Calculated properties

Compound  Space group  Theory  ΔE_f [eV atom⁻¹]
tetragonal Bi2CaSn  I-42d, #122  r²SCAN+rVV10  -0.2